Compound; Symmetry; System; Theory; Result
CsInSb4; C2; temperature: 600, bands: hse06, carriers: electrons, doping: 19; phonons at Γ and the response to a field (r2SCAN+rVV10); "total (electronic + ionic) dielectric constant passed to AMSET 12.4; effective polar-optical-phonon (POP) energy 10 meV"
NaMo3Re3Te6Se2; R3; -; r2SCAN+rVV10; volume per atom 23.9 A^3/atom